When Ag2CoAlF7 (C2/c) is calculated with r²SCAN+U, the density is 5.19 g/cm³ and the energy above competing phases is 6 meV/atom.